First-principles data

Compound; System; Theory; Mean bond length from Sn to the ligand's O [Å]; Mean bond length from Sn to hydroxide [Å]; Number of hydrogen bonds donated to the outer waters; Number of hydrogen bonds accepted from the outer waters
[Sn(HO₂)₃(OH)₃]²⁻(aq); "octahedral, singlet, ligand bound by 3 O, protonated at O ×3; ligand, in any protonation state: peroxide"; B3LYP-D4/C-PCM with 12 explicit outer waters; 2.151; 2.053; 3; 10